DFT results

* GeSe, 2D form, 2L, θ = 180°, Ge-over-hollow registry: r2SCAN meta-GGA computed VBM–CBM gap 1.35 eV
* BiSbTe3, 2D form, parallel bilayer, Te-on-Te stacking: DFT-LDA electron affinity χ 4.59 eV
* FeCoPtNi (R3m): r2SCAN meta-GGA electronic density of states near the Fermi level (within about 0.4 eV) 1.038 states/eV per atom, spin polarization near EF -71.03 %, largest on-site spin moment 3.079 Bohr magnetons
* Sb2Te3, 2D form: PBE+D3(BJ) heat of formation -0.03 eV atom⁻¹